Calculated properties

non-crystalline InGaZnO4 formed by cooling at 3 kelvin per picosecond, O atom (bonded to 2 In, 1 Ga and 1 Zn at 1.95 to 2.37 Å), defect-free, quenched sample 1 | LAK on r2SCAN geometries (remark: such values missed their lab check; a learned potential made the glass) | C_Q(¹⁷O): 1.42 MHz